Task: estimate the DFT-HSE06 result for V_O–S complex near the a-ZrO2/a-Al2O3 interface (at a depth of 0.1 Å in amorphous Al2O3 from interface 1) (remark: one site in one model; includes a wider rearrangement of the stack; a lower structure may be missing; not checked against measurements).
Answer: energy gain on capture of a free S atom (positive if bound) without change of the charge state +2 1.30 eV and dissociation energy for release of a free S atom, E_F at midgap of a-ZrO2 1.93 eV

Task: estimate the DFT-r2SCAN result for V_O–S complex near the a-HfO2/a-In2O3 interface (at a depth of 2.4 Å in amorphous In2O3 from interface 1) (remark: one site in one model; a lower structure may be missing; includes a wider rearrangement of the stack; not checked against measurements).
Answer: energy gain on capture of a free S atom (positive if bound) without change of the charge state +2 1.83 eV

Q: What does HISS give for V_O–S complex near the a-SiO2/a-InGaZnO4 interface (at a depth of 0.3 Å in amorphous SiO2 from interface 1) (remark: one site in one model; a nearby site is lower; a lower state of another sort isn't counted; the passivant doesn't stay bonded at the defect; includes a wider rearrangement of the stack; an unsure charge correction; its depth differs with its charge; not checked against measurements)?
A: The binding energy E_b referenced to an isolated S atom, positive for a bound state, for the Fermi level at the valence band maximum of amorphous InGaZnO4 is 6.28 eV.

Q: What does HISS give for a Si dangling bond (backed by two O and one Si) with added S near the interface of SiO2 on Si(110) (at a depth of 1.4 Å in amorphous SiO2 from interface 1) (remark: one site in one model; the site was built around H, so may be tight; a lower structure may be missing; the passivant also bonds to other atoms; not checked against measurements)?
A: The energy gain on capture of a free S atom (positive if bound) without change of the charge state +1 is 2.87 eV, the energy gain on capture of a free S atom (positive if bound) without change of the charge state 0 is 3.06 eV, the energy gain on capture of a free S atom (positive if bound) without change of the charge state -1 is 4.85 eV, the S binding energy with respect to the isolated atom, Fermi energy at the valence-band edge of Si (positive if binding is favourable) is 2.87 eV, the BE relative to gas-phase atomic S (E_F = (E_C + E_V)/2 of Si, positive = favorable binding) is 3.57 eV and the S detachment energy to a free atom (electron chemical potential at the Si conduction band bottom, positive if bound) is 4.34 eV.